Computed values

crystal, space group, theory, formation energy [eV per atom]
In2CrTe4, I4/m, DFT (r2SCAN), -0.4